DFT results

At the r2SCAN level, monoclinic Cu2La8Mg (#12) shows a L* (CIELAB colour) of 86, a CIELAB a* of -2, a b* coordinate in CIELAB colour space of 5 and a C* (CIELAB color) of 5.
According to r²SCAN+rVV10, triclinic O2PbRb2 (#2) has a mean atomic volume of 24.4 Å^3/atom.